Simulation summary

Compound & Symmetry & Method & Cell volume per atom [Å3/atom] \\
\hline
W₂TaVC₂ & Cm & PET-OMat-S (machine-learned potential) & 13 \\
MgGe₅ & P6̄2m & SevenNet-0 (machine-learned potential) & 20 \\